Computed values

[PBE] CoAuC2 (Amm2, #38): mean Fermi velocity = 3.683 10⁵ m/s, spin polarisation near the Fermi level = -52.33 %, largest spin moment on one atom = 1.576 μB
[PBE] Zr2Cd (I4/mmm, #139) (remark: doubtful): mean Fermi velocity = 3.067 10⁵ m/s